Simulation summary

gaseous BCl2(acac), name: (acetylacetonato)dichloroborane by ωB97X-D3(BJ) => O–B–O valence angle 109 deg